First-principles data

| compound | space group | system | functional | remark | result |
|---|---|---|---|---|---|
| isolated Zn adatom on Zr(0001) | - | - | RPBE | the same calculation in r2SCAN+rVV10 missed its lab check on metal adatoms; the program warned about an electronic state; the slab's magnetism may be an artefact | adatom binding energy relative to the free atom (negative = bound) -1.137 eV |
| amorphous Ga2O3 | - | O atom (bonded to 3 Ga; 3.58 Å from the defect) at interstitial H (charge -1; as H on metal; nearest metals Ga at 1.6 Å, Ga at 2.0 Å, Ga at 3.1 Å, Ga at 3.6 Å and Ga at 3.6 Å) | LAK on r2SCAN geometries | such values missed their lab check; a learned potential made the glass; usually not the lowest form at this charge | NQCC C_Q for ¹⁷O 4.52 MHz |
| the aqueous cleavage of the B-O bond of B(OH)2-OSi(OH)3 (a cluster model of borosilicate glass) by water | - | 6 further explicit waters, in pure water, associative path | LC-ωPBE-D3(BJ)/SMD//B3LYP-D4 | this method missed its lab check | ΔG‡ at 25 °C (maximum rise in G from the reactants or any prior minimum) 39.2 kJ/mol; per-bond log10 TST rate (rate in s⁻¹) in water alone at T = 25 °C 5.9 |
| near-interfacial Ge DB with three back bonds to Si in a stack of SiO2 on strain-relaxed (001) Si0.75Ge0.25 | - | 0.5 Å into the Si0.75Ge0.25 from interface 2, total charge 0, reaction: Ge• + HF → Ge-F + H | r2SCAN+rVV10 | one path at one site in one model; the released atom ends up bonded, not free; not checked against measurements | ΔEIS vs. DB⁰ + HF(g) -0.32 eV; ETS relative to neutral DB + HF(g) 0.94 eV |
| amorphous Ga-Zn oxide (Ga:Zn = 1:5) | - | O atom (neighbours Ga at 1.84 Å (which has 3 O), Ga at 1.88 Å (4 O), Zn at 2.05 Å (4 O); 2.51 Å from the defect) at an O vacancy (charge +1; the missing O was bonded to 1 Ga and 3 Zn; nearest metals Ga at 1.7 Å, Zn at 2.0 Å, Zn at 2.6 Å, Zn at 2.8 Å and Ga at 3.2 Å) | r2SCAN meta-GGA | not checked against measurements; a learned potential made the glass; this form is never the stable one in HSE06 | isotropic component of the ¹⁷O hyperfine tensor -35.8 MHz; ¹⁷O hyperfine tensor eigenvalue closest to zero -18.4 MHz; ¹⁷O hyperfine tensor eigenvalue of second-largest magnitude -18.8 MHz; principal ¹⁷O hyperfine coupling constant of largest magnitude -70.4 MHz |
| gas-phase ion-pair formation e⁻ + MgPhCl → MgCl⁻ + Ph⁺ + e⁻ | - | - | ωB97M-V//ωB97X-D3(BJ) | not checked against measurements | thermochemical threshold Eth(0 K) 9.63 eV |
| tetragonal rutile stannic oxide | - | complex formed by Zn substituting for Sn and F substituting for O, charge 0, spin 1/2, about Cs symmetry, nucleus: O with 2 Sn at 2.14 to 2.16 Å and 1 Zn at 2.30 Å, with the most spin | DD-PBE0 on HSE06 geometries | - | isotropic hyperfine parameter a for ¹⁷O -50.9 MHz; anisotropic ¹⁷O hyperfine coupling constant b (A∥ = a + 2b) -134 MHz; e²qQ/h for ¹⁷O -14.0 MHz; atomic spin population (Voronoi partitioning) 0.920 electrons |
| reaction Rh(MeCp)(chd)* + O* → Rh(chd)* + cyclo[C(CH3)(O)CHCHCHCH]* on Rh(111) precovered with 7.6 O per nm² | - | 1.57 nm² cell, chd: 1,3-cyclohexadiene | harmonic transition-state theory on r2SCAN+rVV10//rev-vdW-DF2 | the same calculation in rev-vdW-DF2 missed its lab check on clean surfaces' barriers; includes a transfer of charge that depends on the cell, and is probably overstated; the layer has a lower arrangement that the search missed; the barrier may be too high, as the path starts above the reactants' lowest state; the layer rearranges into a higher form than its reference, and a lower one may exist; the search may have missed a lower arrangement of the layer; the path may rise further; only an estimate, as no saddle converged; the slab's lower magnetic state isn't used; may be too fast, as any rise to the separated fragments isn't counted | log10 k_fwd (s⁻¹ per site, unit coverages) at 200 °C -4.8; log10 k_fwd (s⁻¹ per site, unit coverages) at 300 °C -2.0; log10 k_fwd (s⁻¹ per site, unit coverages) at 400 °C 0.0 |
| grain boundary diffusion of Si along the Σ5 (210)[001] symmetric tilt grain boundary in fcc Ir | - | - | RPBE | the same calculation in r2SCAN missed its lab check | activation energy for diffusion along [001] (including any defect formation energy) 2.04 eV; activation energy for diffusion along [1-20] (including any defect formation energy) 2.39 eV; activation energy in the easiest direction minus the bulk value -0.95 eV; activation energy in the easiest direction minus the bulk value, plus the segregation energy -2.15 eV |
| clean Mo(110) surface | - | band of the scissor of CH2 bonded to C and Ru (mixed with the C-C stretch of CH2 bonded to C and Ru; 2 modes per cell) at the reacting site after the step Ru(dmbd)(CO)3 → Ru(dmbd)(CO)2* + CO* (dmbd = 2,3-dimethylbutadiene), 1.1 nm² cell | rev-vdW-DF2 | such values missed their lab check in r2SCAN+rVV10; the product may have lower forms | intensity-weighted average harmonic wavenumber 1458 1/cm |
| Sn_4 cluster on the clean TaC(100) surface | - | lowest form found, unreacted with the surface | r2SCAN+rVV10 | this method missed its lab check | average adatom–adatom binding energy per atom of the cluster, isolated-adatom reference (positive = attractive) 0.00 eV; single-atom removal energy, referenced to an isolated adatom on the surface -0.08 eV; per-atom atomisation energy of the adsorbed cluster into gas-phase atoms, leaving the clean slab 3.69 eV; binding energy relative to separate adsorbed clusters of 2 and 2 atoms (positive if bound) -0.17 eV |
| bare (0001) β-Si3N4 | - | surface Si atom (bonded to 3 N, and to C of the adsorbate; 0.2 Å below the adsorbate-free surface's top heavy atom) beside reacted SiHMe3 (split into C2H7Si (on N and Si) and CH3 (on Si)), coverage 0.67 per nm² | PBEsol ΔSCF on r2SCAN+rVV10 geometries | its lab check passed, but had no case like this; the surface is metastable, as it has a lower form; other products may be lower | BE(Si 2p3/2) relative to E_vac of the surface prior to adsorption (single-line experimental calibration) 107.06 eV; EB(Si 2p3/2) − EB(substrate Si 2p3/2) 0.33 eV |
| amorphous oxide with a metal composition of In:Ga:Zn = 3:2:1 | - | Ga atom (neighbours O at 1.85, 1.91, 2.04 and 2.09 Å; H at 1.62 Å; nearest metal In at 3.07 Å; 1.62 Å from the defect) at an O vacancy holding one H (charge -1; as H on metal; the missing O was bonded to 2 In and 1 Ga; nearest metals Ga at 1.9 Å, In at 2.3 Å, In at 2.3 Å, In at 3.3 Å and In at 3.5 Å) | HSE06 on r2SCAN geometries | such values missed their lab check; a learned potential made the glass; it may ionize in a larger cell; metals trap two of the electrons, and in HSE06 such forms are almost never as stable as charge +1 | ⁷¹Ga quadrupole coupling constant (C_Q) -28.4 MHz; electric-field-gradient (EFG) asymmetry η 0.26 |
| GaP (gallium(III) phosphide) | - | vacancy-assisted diffusion of substitutional Sn on Ga sites, path: the lowest for long-range travel, charge -2 | HSE06 hybrid DFT | not checked against measurements | migration energy barrier 2.29 eV |
| amorphous oxide with a metal composition of In:Ga:Zn = 1:2:1 | - | Ga atom (bonded to 4 O; 3.33 Å from the defect) at interstitial H (charge -1; as a hydroxyl; nearest metals Zn at 2.3 Å, Ga at 2.6 Å, In at 2.7 Å, In at 2.7 Å and In at 2.8 Å) | LAK on r2SCAN geometries | such values missed their lab check; a learned potential made the glass; metals trap two of the electrons, and in HSE06 such forms are almost never as stable as charge +1; includes a lasting rearrangement of the glass; the sign means little, as η is near 1 | ⁷¹Ga quadrupole coupling constant (C_Q) 16.4 MHz |
| Wulff-shaped particle of zinc blende (F-43m) ZnO | - | with water at a chemical potential of -1.5 eV from a free molecule's energy at 0 K, from bulk and surface energies alone | one-shot HSE06 on r2SCAN+rVV10 orbitals and geometries | the same calculation in r2SCAN+rVV10 missed its lab check | equivalent sphere diameter below which it is more stable than the wurtzite (P63mc) phase (at that phase's density) 3.1 nm |
| diffusion of the B interstitial or interstitialcy along the Σ5 (310)[001] symmetric tilt grain boundary in diamond-cubic Si | - | charge 0 | HSE06 hybrid DFT | not checked against measurements | energy barrier to migration along [001] 0.84 eV; energy barrier to migration along [1-30] 1.01 eV |
| monoclinic zirconium dioxide | P21/c, No. 14 | complex formed by Y substituting for Zr and Mg substituting for Zr, charge 0, spin 1/2, about C1 symmetry, nucleus: Mg with 6 O at 1.98 to 2.30 Å, part of the defect, 2.3 Å from the atom with the most spin | DD-PBE0 on HSE06 geometries | the isotropic part lacks core polarization | ²⁵Mg isotropic hyperfine coupling constant 0.47 MHz; b(²⁵Mg) = (A∥ − a)/2 -0.28 MHz |
| wurtzite GaN with Sr on 25% of the cation sites and Si on 25% of the cation sites | - | stress-free, one quasi-random Ga24Sr12Si12N48 cell, single domain | DFT-LDA | not checked against measurements | piezoelectric coefficient e31 -0.34 C/m2; piezoelectric coefficient e15 -0.27 C/m2; effective thin-film piezoelectric coefficient e31,f -0.56 C/m2 |
| decomposition of the PH adsorbate to H and P adatoms on mixed Al/Ru-terminated RuAl(110) | - | - | harmonic transition-state theory on rev-vdW-DF2 | this method missed its lab check on barriers | log10 kf(200 °C) in s⁻¹ 10.1; log10 kf(300 °C) in s⁻¹ 10.6; log10 kf(400 °C) in s⁻¹ 10.9; log10(k_rev/s⁻¹) at 300 °C, per site at unit coverages 2.7 |
| hydroxylated monoclinic HfO2(-111) surface (2.3 terminal OH/nm², 2.3 bridging OH/nm²) | - | O atom (bonded to C and Ti) of intact adsorbed Ti(OMe)4, coverage 0.76 per nm² | HSE06 ΔSCF on r2SCAN+rVV10 geometries | not checked against measurements; a bond of the surface opens | core-level O 1s binding-energy shift (relative to O bonded to C and Ti in gaseous Ti(OMe)4) 0.58 eV |
| α-aluminum oxide | - | complex formed by Ca substituting for Al and Ca substituting for Al, charge -1, spin 1/2, about C1 symmetry, nucleus: Al with 6 O at 1.85 to 1.98 Å, 2.76 Å from the atom with the most spin | r2SCAN on HSE06 geometries | the isotropic part lacks core polarization | ²⁷Al isotropic hyperfine coupling constant -11.3 MHz; ²⁷Al anisotropic hyperfine constant b (A∥ = a + 2b) 0.65 MHz |
| a-ZnSnO3 | - | reaction Sn-O + H2 → Sn-H + H-O of one molecule with one Sn-O bond, lowest found in a search over such bonds | r2SCAN+rVV10 | barely checked against measurements; a learned potential made the glass; probably about 0.2 eV too low, to judge by coupled cluster on molecules; the search is unsure in glasses with a metal; reducing the cations instead may be far more favourable; the molecule may have easier ways to react; the attacked bond doesn't fully break; the energy may include a settling of the glass; a higher saddle may lie on the way | ETS (vs. free gas + empty glass) 1.11 eV |
| GaN(10-10) slab whose top Ga atoms each carry one NH2 and whose top N atoms each carry one H | - | reaction N-H* + InMe3 → N-InMe2* + CH4 (first ligand exchange), 0.99 nm² cell | transition-state theory on rev-vdW-DF2//r2SCAN+rVV10 | r2SCAN+rVV10 missed its lab check on barriers; a lower path may exist | log10(kf/s⁻¹) at 100 °C starting from the adsorbed pre-reaction complex -3.4; log10(kf/s⁻¹) at 200 °C starting from the adsorbed pre-reaction complex 0.1; log10(kf/s⁻¹) at 300 °C starting from the adsorbed pre-reaction complex 2.4; log10(kf/s⁻¹) at 400 °C starting from the adsorbed pre-reaction complex 4.0 |
| an adlayer of CuCp on Al/Cu-terminated η2-CuAl(001) (axes b < c < a) | - | 1.48 nm² cell | r2SCAN+rVV10//rev-vdW-DF2 | not checked against measurements | adsorbate formation energy averaged over the layer, 0.7 nm⁻², with chemical potentials set by Cu(s), CH4(g) and H2(g) 5.90 eV; adsorbate formation energy averaged over the layer, 1.4 nm⁻², with chemical potentials set by Cu(s), CH4(g) and H2(g) 5.97 eV; adsorbate formation energy averaged over the layer, 2.0 nm⁻², with chemical potentials set by Cu(s), CH4(g) and H2(g) 5.91 eV; adsorbate formation energy averaged over the layer, 2.7 nm⁻², with chemical potentials set by Cu(s), CH4(g) and H2(g) 5.98 eV; adsorbate formation energy averaged over the layer, 3.4 nm⁻², with chemical potentials set by Cu(s), CH4(g) and H2(g) 6.09 eV; adsorbate formation energy averaged over the layer, 4.1 nm⁻², with chemical potentials set by Cu(s), CH4(g) and H2(g) 6.23 eV |
| NO(a) → N(a) + O(a) dissociation step on the Pt(111) facet | - | - | r2SCAN+rVV10//rev-vdW-DF2 | not checked against measurements | ΔEr (each adsorbed species calculated separately) -0.35 eV |
| Sn at the coincidence interface of Mo(110) with N-terminated wurtzite AlN(000-1) | - | one solute atom per 0.84 nm², matched at 6:5 surface cells, rotated by 19.5°, AlN strained by 1.4% and -0.6% | r2SCAN meta-GGA | this method missed its lab check; an idealized interface, with no sites tried inside the AlN | free-surface minus interface segregation energy per solute atom (Rice-Wang, negative = embrittling), with the solute on the Mo fracture surface -2.16 eV; solute-induced change in work of separation, with the solute on the Mo side after fracture -0.41 J/m² |
| polar orthorhombic (space group No. 29) HfO2 co-substituted with Y (6.25% of cation sites) and Gd (6.25% of cation sites) plus compensating O-site vacancies (3.12% of O sites) | - | stress-free, one quasi-random Hf28Y2Gd2O62 cell, uniform polarization reversal with oxygen crossing the cation planes, through Pbcm | r2SCAN+rVV10 | 4f levels left out | transition-state cell volume normalized per cation site 33.43 Å³; calculated energy gap (at the transition state) 3.76 eV |
| reaction Ta((CH3)3CN)(HN(CH3)2)(N(CH3)2)(NH2)* → Ta((CH3)3CN)(N(CH3)2)(NH2)* + HN(CH3)2* on N-terminated ε-TaN(10-11) | - | - | r2SCAN+rVV10//rev-vdW-DF2 | the same calculation in rev-vdW-DF2 missed its lab check | activation energy from the adsorbed reactant 0.63 eV |
| low-density non-crystalline SiO2 | - | reaction Si-O + HCl → Si-Cl + H-O of one molecule with one Si-O bond, at one 1.63 Å bond picked as typical, with the attacked Si bonded to 4 O, and the leaving O to 2 Si at an angle of 127° to the bond | r2SCAN+rVV10 | the glass is a bond-switching model | zero-point vibrational energy correction for the pre-reactive complex with respect to the separated molecule and glass 0.05 eV; ΔZPE of reaction (vs. free molecule + bare glass) 0.12 eV |
| non-crystalline In-Zn oxide of metal composition In:Zn = 2:1 | - | Zn atom (with a share of the trapped electrons; neighbours O at 1.94, 1.94 and 2.29 Å; nearest metal In at 2.72 Å; 2.82 Å from the defect) at an O vacancy holding one H (charge -1; as H on metal; the missing O was bonded to 4 In; nearest metals In at 1.7 Å, In at 2.4 Å, In at 2.5 Å, In at 2.5 Å and Zn at 2.8 Å) | r2SCAN meta-GGA | a learned potential made the glass; it may ionize in a larger cell; metals trap two of the electrons, and in HSE06 such forms are almost never as stable as charge +1; includes a lasting rearrangement of the glass | sphere-projected s population difference for the same atom (defective minus defect-free) 0.08 |
| reaction of Ta(CH3O)(CH3)2Cl2 with CH3OH to form Ta(CH3O)2(CH3)Cl2 and CH4 in the gas phase | - | - | ωB97X-D3(BJ) | - | r(Ta–C) of the reacting bond in the first reactant 2.15 Å; MBO(Ta–C) for the reacting bond in the first reactant 1.08; first reactant's Hirshfeld charge on tantalum 0.69 e; H–O bond length (reacting bond, second reactant) 0.96 Å; Mayer bond order of the reacting H-O bond in the second reactant 0.98 |